Calculations on the (110) face of CaY3Bi4 in P2/c (t_film = 11.2 Å) with vdW-DF3-opt2 (remark: doubtful: it includes the strain energy of another functional's geometry) yield a surface energy of 0.85 J/m².

With rVV10, we obtain for a 2D slab of ordered ZrS1.75Se0.25 in Cm (1 monolayer) a formation energy of -1.56 eV per atom.

Calculations on Fe6Co3PtNi2 in P4/mmm with LDA (remark: doubtful: it includes the strain energy of another functional's geometry) yield a formation energy of 0.05 eV per atom.

With HSE, we obtain for Sc3PdAl3Si2 in P-62m a computed band gap of 0.00 eV.